formula, theory, hole barrier from the film into the substrate [eV], electron barrier from the substrate into the film [eV]
SrTa4O11 (11-20) grown on GaAs (110), r²SCAN+rVV10 with HSE06 band edges, -3.67, -0.0611